When CNH2 adsorbed on the Ir(111) surface is calculated with optB88-vdW//rev-vdW-DF2 (remark: the same calculation in rev-vdW-DF2 missed its lab check), the formation energy E_f with respect to gaseous CH4, NH3 and H2 is 0.54 eV.
When CH3C(C)(CH3)NH2 adsorbed on the Ni(111) surface is calculated with rev-vdW-DF2 (remark: this method missed its lab check), the formation energy E_f with respect to gaseous CH4, NH3 and H2 is 2.58 eV.
When atomic H on Cl-precovered Rh(111) (7.0 Cl/nm²) (1.01 nm² of surface per periodic cell) is calculated with optB88-vdW//rev-vdW-DF2 (remark: the same calculation in rev-vdW-DF2 missed its lab check on clean surfaces), the E_form (ref. H2(g)) is -0.18 eV and the E_ads − E_ads(clean surface), positive if weaker is 0.28 eV.
When ScCp adsorbed on Al/Sc-terminated Al3Sc(111) precovered with 13.8 Al per nm² (1.16 nm² of surface per periodic cell) is calculated with r²SCAN+rVV10//rev-vdW-DF2 (remark: the same calculation in rev-vdW-DF2 missed its lab check on clean surfaces), the formation energy w.r.t. Sc(s) + CH4(g) + H2(g) is 4.45 eV and the E_ads − E_ads(clean surface), positive if weaker is 0.38 eV.